DFT results

a single Mo adatom on Ru(0001) / transition-state theory on RPBE with r2SCAN+rVV10's prefactor (remark: the same calculation in r2SCAN+rVV10 missed its lab check on barriers) / single-path hopping rate in the most favorable direction at 25 °C 1100 s⁻¹ / single-path hopping rate in the most favorable direction at 100 °C 89000 s⁻¹ / single-path hopping rate in the most favorable direction at 250 °C 1.3e+07 s⁻¹ / single-path hopping rate in the most favorable direction at 400 °C 2e+08 s⁻¹
single Al adatom on Al(111) with a 3:1 Al:Si mixed surface layer / transition-state theory on RPBE with r2SCAN+rVV10's prefactor (remark: not checked against measurements; the added element's arrangement is assumed) / single-path hopping rate in the most favorable direction at 25 °C 1.2e+08 s⁻¹ / single-path hopping rate in the most favorable direction at 100 °C 9.7e+08 s⁻¹ / single-path hopping rate in the most favorable direction at 250 °C 1e+10 s⁻¹ / single-path hopping rate in the most favorable direction at 400 °C 3.7e+10 s⁻¹
single adatom of Mo on Cu(111) with one quarter of its top-layer sites taken by Ni / transition-state theory on RPBE with r2SCAN+rVV10's prefactor (remark: not checked against measurements; the added element's arrangement is assumed) / single-path hopping rate in the most favorable direction at 25 °C 110000 s⁻¹ / single-path hopping rate in the most favorable direction at 100 °C 3e+06 s⁻¹ / single-path hopping rate in the most favorable direction at 250 °C 1.2e+08 s⁻¹ / single-path hopping rate in the most favorable direction at 400 °C 9.6e+08 s⁻¹
individual Ni atom on the (0001) surface of Co / transition-state theory on RPBE (remark: the same calculation in r2SCAN+rVV10 missed its lab check on barriers) / single-path hopping rate in the most favorable direction at 25 °C 1e+10 s⁻¹ / single-path hopping rate in the most favorable direction at 100 °C 3.2e+10 s⁻¹ / single-path hopping rate in the most favorable direction at 250 °C 1.1e+11 s⁻¹
individual Rh atom on the (110) surface of Mo / transition-state theory on PBEsol with r2SCAN+rVV10's prefactor (remark: the same calculation in r2SCAN+rVV10 missed its lab check on barriers) / single-path hopping rate in the most favorable direction at 25 °C 8.8 s⁻¹ / single-path hopping rate in the most favorable direction at 100 °C 1600 s⁻¹ / single-path hopping rate in the most favorable direction at 250 °C 630000 s⁻¹ / single-path hopping rate in the most favorable direction at 400 °C 1.7e+07 s⁻¹
one Ir adatom on strained Ta(110) (εxx = εyy = +1.5%) / transition-state theory on r2SCAN+rVV10 (remark: not checked against measurements) / single-path hopping rate in the most favorable direction at 25 °C 0.019 s⁻¹ / single-path hopping rate in the most favorable direction at 100 °C 11 s⁻¹ / single-path hopping rate in the most favorable direction at 250 °C 16000 s⁻¹ / single-path hopping rate in the most favorable direction at 400 °C 900000 s⁻¹
single F adatom on monolayer WSe2 / transition-state theory on HSE06//r2SCAN+rVV10 with r2SCAN+rVV10's prefactor (remark: the same calculation in r2SCAN+rVV10 missed its lab check on barriers) / single-path hopping rate in the most favorable direction at 25 °C 970000 s⁻¹ / single-path hopping rate in the most favorable direction at 100 °C 2.1e+07 s⁻¹ / single-path hopping rate in the most favorable direction at 250 °C 7.2e+08 s⁻¹ / single-path hopping rate in the most favorable direction at 400 °C 5.1e+09 s⁻¹
a single Al adatom on bare GaN(10-10) / transition-state theory on r2SCAN+rVV10 (remark: this method missed its lab check on barriers; the search for paths was incomplete; a saddle lies slightly off the traced path) / single-path hopping rate in the most favorable direction at 25 °C 5.7e+07 s⁻¹ / single-path hopping rate in the most favorable direction at 100 °C 5.3e+08 s⁻¹ / single-path hopping rate in the most favorable direction at 250 °C 6.7e+09 s⁻¹ / single-path hopping rate in the most favorable direction at 400 °C 2.7e+10 s⁻¹
a single Mo adatom on bare TiN(111), ending in Ti / transition-state theory on RPBE with rev-vdW-DF2's prefactor (remark: the same calculation in r2SCAN+rVV10 missed its lab check on barriers; the search for paths was incomplete; a saddle lies slightly off the traced path; the program warned about an electronic state; the slab's magnetism may be an artefact) / single-path hopping rate in the most favorable direction at 25 °C 1e+09 s⁻¹ / single-path hopping rate in the most favorable direction at 100 °C 4.8e+09 s⁻¹ / single-path hopping rate in the most favorable direction at 250 °C 2.9e+10 s⁻¹ / single-path hopping rate in the most favorable direction at 400 °C 7.9e+10 s⁻¹
isolated Mo adatom on Rh(111) under 3% biaxial compressive strain / transition-state theory on r2SCAN+rVV10 with PBEsol's prefactor (remark: not checked against measurements; the slab's magnetism may be an artefact) / single-path hopping rate in the most favorable direction at 25 °C 4e+06 s⁻¹ / single-path hopping rate in the most favorable direction at 100 °C 6.3e+07 s⁻¹ / single-path hopping rate in the most favorable direction at 250 °C 1.4e+09 s⁻¹ / single-path hopping rate in the most favorable direction at 400 °C 8.2e+09 s⁻¹
isolated Al atom on pristine Pnma-NiSi(010) (b < a, c) / transition-state theory on rev-vdW-DF2 with r2SCAN+rVV10's prefactor (remark: the same calculation in r2SCAN+rVV10 missed its lab check on barriers; the thin slab distorts; the surface is metastable, as it has a lower form) / single-path hopping rate in the most favorable direction at 25 °C 0.69 s⁻¹ / single-path hopping rate in the most favorable direction at 100 °C 270 s⁻¹ / single-path hopping rate in the most favorable direction at 250 °C 250000 s⁻¹ / single-path hopping rate in the most favorable direction at 400 °C 1.1e+07 s⁻¹
a single Cu adatom on W(110) with Mo in a quarter of its top layer / transition-state theory on r2SCAN+rVV10 (remark: not checked against measurements; the added element's arrangement is assumed) / single-path hopping rate in the most favorable direction at 25 °C 350000 s⁻¹ / single-path hopping rate in the most favorable direction at 100 °C 7.8e+06 s⁻¹ / single-path hopping rate in the most favorable direction at 250 °C 2.7e+08 s⁻¹ / single-path hopping rate in the most favorable direction at 400 °C 1.9e+09 s⁻¹
a single W adatom on bare Si(100), with buckled dimers (p(2×2)) / transition-state theory on HSE06//r2SCAN+rVV10 with r2SCAN+rVV10's prefactor (remark: the same calculation in r2SCAN+rVV10 missed its lab check on barriers; it lies within the top layers, so is no ordinary adatom; assumes that the spin changes freely along the path) / single-path hopping rate in the most favorable direction at 25 °C 9.6e-16 s⁻¹ / single-path hopping rate in the most favorable direction at 100 °C 4.2e-10 s⁻¹ / single-path hopping rate in the most favorable direction at 250 °C 0.0011 s⁻¹ / single-path hopping rate in the most favorable direction at 400 °C 4.2 s⁻¹
individual Ag adatom on the bare Ta-terminated (0001) face of θ-phase TaN / transition-state theory on r2SCAN+rVV10 with rev-vdW-DF2's prefactor (remark: this method missed its lab check on barriers; the slab's magnetism may be an artefact; only a scale, as the barrier is under 3 kT) / single-path hopping rate in the most favorable direction at 400 °C 1e+11 s⁻¹
single Ir adatom on Ir(111) with a 3:1 Ir:Ta mixed surface layer / transition-state theory on r2SCAN+rVV10 (remark: not checked against measurements; the program warned about an electronic state; the added element's arrangement is assumed) / single-path hopping rate in the most favorable direction at 25 °C 190 s⁻¹ / single-path hopping rate in the most favorable direction at 100 °C 21000 s⁻¹ / single-path hopping rate in the most favorable direction at 250 °C 4.4e+06 s⁻¹ / single-path hopping rate in the most favorable direction at 400 °C 8.6e+07 s⁻¹
single Rh adatom on bare wurtzite ZnO(10-10) / transition-state theory on r2SCAN+rVV10 (remark: this method missed its lab check on barriers) / single-path hopping rate in the most favorable direction at 25 °C 1e+07 s⁻¹ / single-path hopping rate in the most favorable direction at 100 °C 1.2e+08 s⁻¹ / single-path hopping rate in the most favorable direction at 250 °C 1.8e+09 s⁻¹ / single-path hopping rate in the most favorable direction at 400 °C 8.4e+09 s⁻¹
single Pt atom adsorbed on graphene / transition-state theory on rev-vdW-DF2 with r2SCAN+rVV10's prefactor (remark: the same calculation in r2SCAN+rVV10 missed its lab check on barriers; only a scale, as the barrier is under 3 kT) / single-path hopping rate in the most favorable direction at 400 °C 1.4e+11 s⁻¹
a single In adatom on bare InP(110) / transition-state theory on HSE06//r2SCAN+rVV10 with r2SCAN+rVV10's prefactor (remark: the same calculation in r2SCAN+rVV10 missed its lab check on barriers) / single-path hopping rate in the most favorable direction at 25 °C 1.2e+09 s⁻¹ / single-path hopping rate in the most favorable direction at 100 °C 5e+09 s⁻¹ / single-path hopping rate in the most favorable direction at 250 °C 2.5e+10 s⁻¹ / single-path hopping rate in the most favorable direction at 400 °C 6e+10 s⁻¹
Au/β-Mo2N(001) (single adatom, clean surface) / transition-state theory on RPBE with rev-vdW-DF2's prefactor (remark: the same calculation in r2SCAN+rVV10 missed its lab check on barriers) / single-path hopping rate in the most favorable direction at 25 °C 4.4 s⁻¹ / single-path hopping rate in the most favorable direction at 100 °C 1100 s⁻¹ / single-path hopping rate in the most favorable direction at 250 °C 540000 s⁻¹ / single-path hopping rate in the most favorable direction at 400 °C 1.7e+07 s⁻¹
single Ru adatom on clean AlN(10-10) / transition-state theory on rev-vdW-DF2 with r2SCAN+rVV10's prefactor (remark: the same calculation in r2SCAN+rVV10 missed its lab check on barriers; assumes that the spin changes freely along the path; functionals disagree on its spin; the prefactor is assumed, and may be tenfold off) / single-path hopping rate in the most favorable direction at 25 °C 15 s⁻¹ / single-path hopping rate in the most favorable direction at 100 °C 2500 s⁻¹ / single-path hopping rate in the most favorable direction at 250 °C 810000 s⁻¹ / single-path hopping rate in the most favorable direction at 400 °C 2e+07 s⁻¹
single Mg adatom on bare α-quartz SiO2(0001), closed by siloxane bridges / transition-state theory on PBEsol (remark: the same calculation in r2SCAN+rVV10 missed its lab check on barriers; the prefactor is assumed, and may be tenfold off; only a scale, as the barrier is under 3 kT) / single-path hopping rate in the most favorable direction at 25 °C 5.1e+12 s⁻¹ / single-path hopping rate in the most favorable direction at 100 °C 6.7e+12 s⁻¹ / single-path hopping rate in the most favorable direction at 250 °C 9.8e+12 s⁻¹ / single-path hopping rate in the most favorable direction at 400 °C 1.3e+13 s⁻¹
a single Pb adatom on monolayer MoS2 / transition-state theory on rev-vdW-DF2 (remark: the same calculation in r2SCAN+rVV10 missed its lab check on barriers; the prefactor is assumed, and may be tenfold off; only a scale, as the barrier is under 3 kT) / single-path hopping rate in the most favorable direction at 250 °C 6.5e+11 s⁻¹ / single-path hopping rate in the most favorable direction at 400 °C 1.6e+12 s⁻¹
Pt adatom on Pt(111) / transition-state theory on PBEsol with r2SCAN+rVV10's prefactor (remark: the same calculation in r2SCAN+rVV10 missed its lab check on barriers) / single-path hopping rate in the most favorable direction at 25 °C 4.8e+06 s⁻¹ / single-path hopping rate in the most favorable direction at 100 °C 6.6e+07 s⁻¹ / single-path hopping rate in the most favorable direction at 250 °C 1.3e+09 s⁻¹ / single-path hopping rate in the most favorable direction at 400 °C 6.9e+09 s⁻¹
individual Ru atom on the (0001) surface of Re / transition-state theory on RPBE with r2SCAN+rVV10's prefactor (remark: the same calculation in r2SCAN+rVV10 missed its lab check on barriers) / single-path hopping rate in the most favorable direction at 25 °C 4700 s⁻¹ / single-path hopping rate in the most favorable direction at 100 °C 300000 s⁻¹ / single-path hopping rate in the most favorable direction at 250 °C 3.4e+07 s⁻¹ / single-path hopping rate in the most favorable direction at 400 °C 4.7e+08 s⁻¹